DFT results

Compound; Case; Functional; Remark; C_Q(¹⁷O) [MHz]
a-InGaZnO4 at a low density of 5.53 g/cm³; "O atom (bonded to 5 Zn; 3.52 Å from the defect) at an O vacancy (charge 0; the missing O was bonded to 1 In, 2 Ga and 1 Zn; nearest metals Ga at 1.7 Å, Zn at 1.8 Å, In at 2.4 Å, Ga at 2.5 Å and Ga at 3.4 Å)"; HSE06 on r²SCAN geometries; "such values missed their lab check; a learned potential made the glass"; 2.56